Simulation summary

BLYP gives Sr2AlIn3 in Cm (remark: doubtful: it includes the strain energy of another functional's geometry) an E_f of -0.42 eV/atom. LDA gives MoHfTa2P4 in P3m1, No. 156 an E_f of -1.01 eV/atom. LDA gives Cs2RbCdF6 in C2/m (remark: doubtful: it includes the strain energy of another functional's geometry) an E_f of -2.48 eV/atom. LDA predicts that ScYAl2N4 in P2/m (remark: doubtful: it includes the strain energy of another functional's geometry) has an E_f of -1.95 eV/atom. LDA predicts that Hg3Zn3SeTe5 in Pmm2, No. 25 (remark: doubtful: it includes the strain energy of another functional's geometry) has an E_f of -0.27 eV/atom. PBEsol gives Cu2LiAsS4 in I-42m, No. 121 an E_f of -0.45 eV/atom. LDA gives AlAu2 in I4/mcm, No. 140 an E_f of -0.29 eV/atom. Experimentally, AlAu2 (γ) has a formation enthalpy of -104.7 kJ/mol, or -0.3617 eV/atom. HSE06 predicts that GaMg3Ba2 in R-3m, No. 166 has an E_f of -0.17 eV/atom. PET-OMat-S (machine-learned potential) gives SnNiPtLa in R3m, No. 160 an E_f of -0.71 eV/atom. r2SCAN predicts that ordered In0.75Ga0.25N in R3m, No. 160 has an E_f of -0.17 eV/atom. rev-vdW-DF2 gives RhRbSe2 in R-3m, No. 166 an E_f of -0.71 eV/atom. PBEsol gives AlScPAs in P-4m2, No. 115 an E_f of -0.62 eV/atom. optPBE-vdW predicts that ordered BaGe1.5Si0.5 in P-6m2, No. 187 has an E_f of -0.46 eV/atom. vdW-DF-cx predicts that PdFe4Zr in F-43m, No. 216 (remark: doubtful: it includes the strain energy of another functional's geometry) has an E_f of -0.19 eV/atom. r2SCAN gives Zn2LaSi2 in P4/mmm an E_f of -0.42 eV/atom. PBEsol gives Ba2TiS2Te2 in I4/mmm an E_f of -1.65 eV/atom. PBEsol predicts that SnAg4Sb in C2/m, No. 12 has an E_f of 0.03 eV/atom. LDA predicts that Ca2ScNbO6 in R-3 (remark: doubtful: it includes the strain energy of another functional's geometry) has an E_f of -3.50 eV/atom. r2SCAN gives AuK2Cl4 in P4/mmm, No. 123 an E_f of -1.46 eV/atom. r2SCAN gives W2TiC2 in Immm, No. 71 an E_f of -0.37 eV/atom. SevenNet-0 (machine-learned potential) gives Zn2Pt6V3Nb in I4mm, No. 107 an E_f of -0.54 eV/atom. MACE-MPA-0 (machine-learned potential) predicts that Zn2Ru in P4/mmm, No. 123 has an E_f of 0.06 eV/atom. PBEsol gives AlMo in Cm, No. 8 an E_f of -0.13 eV/atom. LDA predicts that SrAuSn in P4/nmm (remark: doubtful: it includes the strain energy of another functional's geometry) has an E_f of -0.67 eV/atom. SevenNet-l3i5 (machine-learned potential) predicts that InAg2La in Fm-3m, No. 225 has an E_f of -0.38 eV/atom. vdW-DF-cx predicts that Co2Pt5Ni in I4/mmm, No. 139 (remark: doubtful: it includes the strain energy of another functional's geometry) has an E_f of -0.04 eV/atom. LDA predicts that MgSc2GeO6 in R3 has an E_f of -3.22 eV/atom. PBEsol+D3(BJ) gives ordered Cs1.5Rb0.5AuSb in Pm, No. 6 (remark: doubtful: it relaxed to a cell whose proportions differ from the given one's by over 8%) an E_f of -0.49 eV/atom. SevenNet-0 (machine-learned potential) gives HgSrF4 in P4/mmm, No. 123 an E_f of -2.64 eV/atom. r2SCAN gives Pt3Cu in Pmmm, No. 47 an E_f of -0.08 eV/atom. SCAN+rVV10 gives TlCl2Br in Cm, No. 8 an E_f of -0.81 eV/atom. r2SCAN predicts that TiZr2C3 in I4/mmm, No. 139 has an E_f of -0.98 eV/atom.